We ran r²SCAN on a neutral Sn monovacancy (V_Sn) (6-fold site) in rhombohedral Pt3Sn4 in No. 166 (28-atom cell, Sn-rich) and found that its defect formation enthalpy ΔHf is 2.22 eV.
When a neutral Ag self-interstitial (Ag_i) in monoclinic LaAg8Zn4 in No. 12 (26-atom cell, from the pure elements) is calculated with SevenNet-0 (machine-learned potential), the defect formation enthalpy ΔHf is 1.59 eV.
When a neutral Ni self-interstitial (Ni_i) in trigonal TlNiGaF6 in No. 149 (27-atom cell, from the pure elements) is calculated with GGA-PBEsol, the defect formation enthalpy ΔHf is 3.06 eV.
When neutral antisite As on the P sublattice (As_P) in rhombohedral In6PAs5 in No. 146 (48-atom cell, from the pure elements) is calculated with PET-OMat-S (machine-learned potential), the defect formation enthalpy ΔHf is -0.03 eV.
When a neutral N self-interstitial (N_i) in trigonal Cr3NbTi2N6 in No. 156 (48-atom cell, from the pure elements) is calculated with r²SCAN, the defect formation enthalpy ΔHf is 4.57 eV.
When a neutral Br monovacancy (V_Br) (next to 2 Mg) in orthorhombic CsRb2MgBr5 in No. 71 (36-atom cell, from the pure elements) is calculated with r²SCAN, the defect formation enthalpy ΔHf is 4.19 eV.
When neutral antisite Ga on the Cr sublattice (Ga_Cr) (6-fold site) in hexagonal Cr3GaC2 in No. 194 (48-atom cell, from the pure elements) is calculated with PET-OMat-S (machine-learned potential), the defect formation enthalpy ΔHf is 3.68 eV.
We ran SCAN+rVV10 on a neutral H interstitial (H_i) in hexagonal KLuO2 in No. 194 (32-atom cell, from the pure elements) (remark: doubtful: it includes the strain energy of another functional's geometry) and found that its defect formation enthalpy ΔHf is 3.11 eV.
We ran optB88-vdW on a neutral Sn-on-Hf antisite (next to 3 S and 3 Se) in Hf2SnS4Se2 in P3m1 (36-atom cell, from the pure elements) (remark: doubtful: it includes the strain energy of another functional's geometry) and found that its defect formation enthalpy ΔHf is 4.46 eV.
When a neutral Pd monovacancy (V_Pd) (site 1 of 5) in tetragonal ZrPd12Bi3 in No. 123 (32-atom cell, from the pure elements) is calculated with r2SCAN+D3(BJ)-ATM (remark: doubtful: it includes the strain energy of another functional's geometry), the defect formation enthalpy ΔHf is 2.23 eV.
We ran SevenNet-l3i5 (machine-learned potential) on neutral antisite Al on the Ca sublattice (Al_Ca) in orthorhombic CaAuAl in No. 62 (24-atom cell, from the pure elements) and found that its defect formation enthalpy ΔHf is 1.06 eV.
We ran GGA-PBEsol on a neutral Nb monovacancy (v_Nb) (site 2 of 2) in trigonal TaNb2VN4 in No. 156 (32-atom cell, from the pure elements) and found that its defect formation enthalpy ΔHf is 3.95 eV.
We ran SevenNet-0 (machine-learned potential) on a neutral Pt-on-Sn antisite (6-fold site) in Pt2AgSn4 in R-3m (28-atom cell, from the pure elements) and found that its defect formation enthalpy ΔHf is 0.77 eV.
We ran r2SCAN+D3(BJ) on a neutral Ag vacancy in NbAgIn2 in P4/mmm (32-atom cell, from the pure elements) and found that its defect formation enthalpy ΔHf is 0.85 eV.
We ran GGA-PBEsol on a neutral Rh monovacancy (V_Rh) in hexagonal La2RhSi3 in No. 191 (24-atom cell, from the pure elements) and found that its defect formation enthalpy ΔHf is 2.18 eV.
When a neutral H interstitial (H_i) in tetragonal Nb2Cr in No. 139 (27-atom cell, Cr-rich) is calculated with SOGGA (remark: doubtful: it includes the strain energy of another functional's geometry), the defect formation enthalpy ΔHf is -0.53 eV.
We ran r2SCAN+D3(BJ) on a neutral K monovacancy (V_K) (14-fold site) in tetragonal K5PtAuO2 in No. 123 (36-atom cell, from the pure elements) and found that its defect formation enthalpy ΔHf is 1.38 eV.
We ran HSE on neutral antisite Mo on the Te sublattice (Mo_Te) (site 4 of 7) in monoclinic TiMo3STe7 in No. 6 (24-atom cell, from the pure elements) (remark: doubtful: it includes the strain energy of another functional's geometry) and found that its defect formation enthalpy ΔHf is 4.44 eV.
We ran vdW-DF2 on a neutral C monovacancy (V_C) in monoclinic barium carbonate (40-atom cell, from the pure elements) (remark: doubtful: it includes the strain energy of another functional's geometry) and found that its defect formation enthalpy ΔHf is 6.09 eV.
When a neutral Mg monovacancy (V_Mg) in tetragonal Ca4Mg in No. 87 (25-atom cell, Ca-rich) is calculated with PET-OMat-S (machine-learned potential), the defect formation enthalpy ΔHf is 0.48 eV.
We ran MACE-MPA-0 (machine-learned potential) on a neutral Te monovacancy (V_Te) (site 2 of 6) in trigonal TiMoSeTe3 in No. 156 (36-atom cell, from the pure elements) (remark: doubtful: it includes the strain energy of another functional's geometry) and found that its defect formation enthalpy ΔHf is 0.72 eV.
We ran HSE on a neutral Pd monovacancy (V_Pd) in monoclinic Pd2Au2AgCu2 in No. 12 (28-atom cell, from the pure elements) (remark: doubtful: it includes the strain energy of another functional's geometry) and found that its defect formation enthalpy ΔHf is 1.22 eV.
We ran r2SCAN+SOC on neutral antisite Rh on the Cu sublattice (Rh_Cu) (site 1 of 2) in tetragonal TaRhCu2 in No. 119 (36-atom cell, from the pure elements) and found that its defect formation enthalpy ΔHf is -1.12 eV.
We ran r2SCAN+D3(BJ)-ATM on a neutral Ga vacancy in Zr6AuGa in Pm-3 (32-atom cell, from the pure elements) and found that its defect formation enthalpy ΔHf is 4.45 eV.
We ran GGA-PBEsol on a neutral Nb monovacancy (V_Nb) (site 1 of 2) in a sheet of SnTiNb2S8 (36-atom cell, from the pure elements) and found that its defect formation enthalpy ΔHf is 4.55 eV.
When a neutral Sr monovacancy (V_Sr) in orthorhombic Sr2Ir5Ge4 in No. 69 (33-atom cell, from the pure elements) is calculated with r²SCAN, the defect formation enthalpy ΔHf is 3.57 eV.
When a neutral C self-interstitial (C_i) in orthorhombic Co2HfCSi in No. 63 (30-atom cell, from the pure elements) is calculated with HSE (remark: doubtful: it includes the strain energy of another functional's geometry), the defect formation enthalpy ΔHf is 2.39 eV.
We ran HSE on a neutral Cd monovacancy (V_Cd) in trigonal CdZn2S2Te in No. 156 (24-atom cell, from the pure elements) (remark: doubtful: it includes the strain energy of another functional's geometry) and found that its defect formation enthalpy ΔHf is 3.85 eV.
We ran r²SCAN on a neutral Sn self-interstitial (Sn_i) in hexagonal La3IrPd2Sn3 in No. 189 (27-atom cell, from the pure elements) and found that its defect formation enthalpy ΔHf is 2.54 eV.
We ran PET-OMat-S (machine-learned potential) on a neutral Si monovacancy (V_Si) (next to 3 C and 1 Ge) in orthorhombic Si4C3Ge in No. 31 (32-atom cell, from the pure elements) and found that its defect formation enthalpy ΔHf is 0.79 eV.
We ran HSE on a neutral B monovacancy (v_B) in tetragonal V5GaB2 in No. 140 (32-atom cell, from the pure elements) (remark: doubtful: it includes the strain energy of another functional's geometry) and found that its defect formation enthalpy ΔHf is 3.77 eV.
We ran PET-OMAD-S (machine-learned potential) on a neutral As-on-Te antisite (site 2 of 2) in TlAsTe2 in R3m (28-atom cell, from the pure elements) and found that its defect formation enthalpy ΔHf is 0.54 eV.